Calculations on LiBiMoO6 (space group Imma) with r2SCAN+rVV10 yield a formation energy from the elements of -1.53 eV/atom.

With SevenNet-0 (machine-learned potential), we obtain for MoRhAl (space group Pmmm) a formation energy from the elements of 0.03 eV/atom.

When LaN (Fm-3m) is measured, the formation enthalpy is -299.2 kJ/mol, or -1.551 eV/atom (cubic, 298 K). With LAK, we obtain for rock salt lanthanum nitride a formation energy from the elements of -1.54 eV/atom.

With r²SCAN, we obtain for Ta2WN3 (space group R32) a formation energy from the elements of -0.95 eV/atom.

Calculations on CaGdPtSi3 (space group Fmmm) with PBE+U yield a formation energy from the elements of -0.88 eV/atom.

Calculations on Ba2ZrRuO6 (space group C2/m) with GGA-PBE yield a formation energy from the elements of -2.41 eV/atom.

Calculations on Na2TaNbO6 (space group Pmm2) with MACE-MPA-0 (machine-learned potential) yield a formation energy from the elements of -2.68 eV/atom.

In the lab, NiSi (Pnma) shows a formation enthalpy of -85.9 kJ/mol. With GGA-PBE, we obtain for NiSi (space group Pmmn) a formation energy from the elements of -0.45 eV/atom.

With PET-MAD-S 1.6 (machine-learned potential), we obtain for BiGa3Al2N6 (space group P3m1) a formation energy from the elements of -0.65 eV/atom.

Calculations on Mo3Cr3Ga2 (space group R32) with GGA-PBEsol yield a formation energy from the elements of -0.09 eV/atom.

With LAK, we obtain for Ga3AlP2Bi2 (space group Amm2) a formation energy from the elements of -0.17 eV/atom.

Calculations on IrPdSi2 (space group Pmn21) with GGA-PBE yield a formation energy from the elements of -0.64 eV/atom.

Calculations on B3NPAs (space group P3m1) with PET-OMAD-S (machine-learned potential) yield a formation energy from the elements of -0.09 eV/atom.

With GGA-PBE, we obtain for Pb2ZrTiO6 (PZT 50/50) (space group P4/mmm) a formation energy from the elements of -2.35 eV/atom.

Calculations on RbCa2AsSe (space group I-4m2) with r²SCAN yield a formation energy from the elements of -1.25 eV/atom.

Calculations on AgYO2 (space group R-3m) with GGA-PBE yield a formation energy from the elements of -2.15 eV/atom.